## NaErTe2 (space group R-3m, #166)
PBEsol results
total magnetic moment per atom: 0.7 μ_B/atom